First-principles data

compound	case	method	remark	result
W(110)/wz-Al$_{0.67}$Sc$_{0.33}$N(0001)/W(110) heterostructure under short-circuit conditions	8 cation planes thick, ordered alloy with zigzag chains of the rarer cation, bcc W strained to fit the film, abrupt single-domain model, with 2/3 N added for each outermost cation at its top interface	r²SCAN+rVV10	not checked against measurements; an electrode reconstructed	difference in average electron barrier height of the two interfaces (polarization up minus down) -0.19 eV; areal energy difference ΔE/A (polarised up minus polarised down) -1.60 J m-2; top-electrode voltage at which both polarization states are equally stable (to first order) 0.74 V
short-circuited Mo(110)/Hf$_{0.5}$Zr$_{0.5}$O$_{2}$(001)/Mo(110) capacitor with a polar Pca2_1 film	thickness 8 cation planes, ordered alloy, bcc Mo electrodes strained onto the film, abrupt single-domain, P with respect to cubic fluorite, top interface with its first electrode layer replaced by Nb	LDA on r²SCAN+rVV10 geometries	not checked against measurements	difference in average electron barrier height of the two interfaces (polarization up minus down) 0.04 eV; areal energy difference ΔE/A (polarised up minus polarised down) 0.33 J m-2
short-circuited W(110)/Hf$_{0.5}$Zr$_{0.5}$O$_{2}$(001)/W(110) capacitor with a polar Pca2_1 film	8 cation planes thick, ordered alloy, bcc W strained to fit the film, abrupt single-domain model, polarization counted from cubic fluorite, with Sc in place of all the outermost cations and 1/2 O removed for each outermost cation at its top interface	r²SCAN+rVV10	not checked against measurements	difference in average electron barrier height of the two interfaces (polarization up minus down) -1.12 eV; areal energy difference ΔE/A (polarised up minus polarised down) -0.31 J m-2; top-electrode voltage at which both polarization states are equally stable (to first order) 0.32 V
shorted capacitor of wurtzite Al0.67Sc0.33N (0001) on Pt(111) and under Nb-ended NbN(111)	8 cation planes thick, ordered alloy with zigzag chains of the rarer cation, fcc Pt and rock-salt NbN strained to fit the film, abrupt single-domain model	RPBE on r²SCAN+rVV10 geometries	not checked against measurements; the top electrode is strained by up to 5.0%; a band edge is near the Fermi level in r2SCAN+rVV10, so carriers may spill into the film	difference in average electron barrier height of the two interfaces (polarization up minus down) -0.79 eV
(001)-oriented polar orthorhombic Hf$_{0.5}$Zr$_{0.5}$O$_{2}$ (space group Pca2_1) between short-circuited titanium-terminated TiN(111) electrodes	8 cation planes thick, ordered alloy, rock-salt TiN strained to fit the film, abrupt single-domain model, polarization counted from cubic fluorite, with Sc in place of all the outermost cations and 1/2 O removed for each outermost cation at its top interface	TASK on r²SCAN+rVV10 geometries	not checked against measurements; electrons in the film probably pin an interface's barrier	difference in average electron barrier height of the two interfaces (polarization up minus down) -0.63 eV
short-circuited Mo(110)/ZrO$_{2}$(001)/Mo(110) capacitor with a polar Pca2_1 film	8 cation planes thick, bcc Mo strained to fit the film, abrupt single-domain model, polarization counted from cubic fluorite, with 1 O removed for each outermost cation at its top interface	PBEsol on r²SCAN+rVV10 geometries	not checked against measurements	difference in average electron barrier height of the two interfaces (polarization up minus down) -0.37 eV
polar o-phase (Pca21) Hf$_{0.5}$Zr$_{0.5}$O$_{2}$(001) with RuAl(110) top and bottom contacts shorted together	8 cation planes thick, ordered alloy, CsCl-type RuAl strained to fit the film, abrupt single-domain model, polarization counted from cubic fluorite, with 1/2 O added and 1/2 H added for each outermost cation at its top interface	LDA on r²SCAN+rVV10 geometries	not checked against measurements	difference in average electron barrier height of the two interfaces (polarization up minus down) 0.08 eV; areal energy difference ΔE/A (polarised up minus polarised down) -0.18 J m-2
Mo(110)/wz-Al$_{0.67}$Sc$_{0.33}$N(0001)/Mo(110) heterostructure under short-circuit conditions	8 cation planes thick, ordered alloy with zigzag chains of the rarer cation, bcc Mo strained to fit the film, abrupt single-domain model, with 1/3 N added for each outermost cation at its top interface	TASK on r²SCAN+rVV10 geometries	not checked against measurements; an electrode reconstructed	difference in average electron barrier height of the two interfaces (polarization up minus down) 0.00 eV
(001)-oriented polar orthorhombic Hf$_{0.5}$Zr$_{0.5}$O$_{2}$ (space group Pca2_1) between short-circuited tantalum-terminated TaN(111) electrodes	8 cation planes thick, ordered alloy, rock-salt TaN strained to fit the film, abrupt single-domain model, polarization counted from cubic fluorite, with 1/2 O added for each outermost cation at its top interface	LDA on r²SCAN+rVV10 geometries	not checked against measurements; an electrode reconstructed	difference in average electron barrier height of the two interfaces (polarization up minus down) -0.16 eV; areal energy difference ΔE/A (polarised up minus polarised down) 0.36 J m-2
TiN/Al$_{0.67}$Sc$_{0.33}$N/TiN stack in short circuit ((0001)-oriented wurtzite film, Ti-terminated (111) electrodes)	8 cation planes thick, ordered alloy with zigzag chains of the rarer cation, rock-salt TiN strained to fit the film, abrupt single-domain model, with W in place of the metal of the electrode's first plane at its top interface	r²SCAN+rVV10	not checked against measurements; the electrode is strained by up to 5.6%; an electrode reconstructed	difference in average electron barrier height of the two interfaces (polarization up minus down) -0.16 eV; areal energy difference ΔE/A (polarised up minus polarised down) -1.03 J m-2; top-electrode voltage at which both polarization states are equally stable (to first order) 0.45 V
short-circuited Mo(110)/HfO$_{2}$(001)/Mo(110) capacitor with a polar Pca2_1 film	8 cation planes thick, bcc Mo strained to fit the film, abrupt single-domain model, polarization counted from cubic fluorite, with 1/2 H added for each outermost cation at its top interface	PBEsol on r²SCAN+rVV10 geometries	not checked against measurements	difference in average electron barrier height of the two interfaces (polarization up minus down) 0.00 eV; areal energy difference ΔE/A (polarised up minus polarised down) -0.15 J m-2
T-phase (P4mm) PbZr$_{0.5}$Ti$_{0.5}$O$_{3}$ (001) layer between two grounded Al (001) contacts	16 cation planes thick, ending in (Zr,Ti)O2 below and PbO above, ordered alloy, fcc Al strained to fit the film, abrupt single-domain model	RPBE on r²SCAN+rVV10 geometries	not checked against measurements; an electrode reconstructed; carriers spilled into the film in r2SCAN+rVV10, so barriers and fields reflect a pinned band edge, not the interface	difference in average electron barrier height of the two interfaces (polarization up minus down) -0.56 eV